Compound, Symmetry, Case, Theory, Computed VBM–CBM gap [eV]
VSiTe, P4/nmm, "sheet, 1 layer", PBEsol+DMFT, 0.00
CoPt4Ni4, I4/mmm, "(100) surface, 11.9 Å film", HSE06, 0.00
NaTl2AlF6, Fm-3m, "(110) surface, 11.7 Å film", HSEsol+SOC, 4.98
Zr2GaB, No. 166, -, HSE06, 0.00
Ca2ScIn3O8, No. 8, -, GW (G0W0 from r2SCAN), 4.11
Fe4Rh5Zn, No. 123, "(110) surface, 4.2 Å film", PBEsol+DMFT, 0.00
NiRhF6, No. 148, "(10-10) surface, 5.7 Å film", HSE06, 2.23
Ti2SeS5, No. 6, -, LDA, 0.15